DFT results

Within LDA, Lu2ZnSi [P4/mmm] is found to have an average electron speed at the Fermi level of 4.610 10⁵ m/s.
Within PET-OMat-S+D3(BJ) (machine-learned potential), ZrSn2PtSe8 [P2/m, monoclinic] is found to have a G_VRH of 17.02 GPa, a Hill Young's modulus EH of 44.30 GPa and a Poisson's ratio (Hill) of 0.301.
ZnBH5 [C2/c, monoclinic] was studied in LDA (remark: doubtful: it includes the strain energy of another functional's geometry), where its ΔHf equals -0.02 eV per atom.
CrGaSe3 [P21/m] (spins ferromagnetic) was studied in HSE06, where its maximum spin magnetic moment on a single atom equals 3.170 Bohr magnetons.